{"compound": "bare Mo(110) surface", "system": "reaction Zr(NMe2)4 → C8H23N4Zr* + H* (by C-H scission; Zr(NMe2)4 = tetrakis(dimethylamido)zirconium), A = 1.12 nm² per cell", "method": "RPBE//r2SCAN+rVV10", "remark": "not checked against measurements", "energy change from isolated reactants to adsorbed products, surface annealed [eV]": -0.78}
{"compound": "otherwise H-terminated 4H-SiC(0001) with bilayer steps", "system": "reaction CH3* → CH2* + H* (decomposition of an adsorbed fragment; the group's H moves to a surface C atom that is two bonds from its site) at two neighbouring atoms of a step's edge (C-CH3 and bare C), A = 2.62 nm² per surface cell", "method": "ωB97M-V//r2SCAN+rVV10 with a CCSD(T) cluster correction", "remark": "not checked against measurements", "energy change of the reaction [eV]": -0.29}
{"compound": "dissociation of adsorbed IrF5 into adsorbed IrF4 and F on the Al/Ir-terminated IrAl(110) surface", "method": "rev-vdW-DF2", "remark": "this method puts whole depositions too far uphill", "reaction energy with each species adsorbed separately [eV]": -1.20}
{"compound": "surface reaction C2H5* + O* ⟶ CH3CH* + OH* on the Ir(211) slab", "method": "rev-vdW-DF2", "remark": "not checked against measurements", "reaction energy with each species adsorbed separately [eV]": -0.23}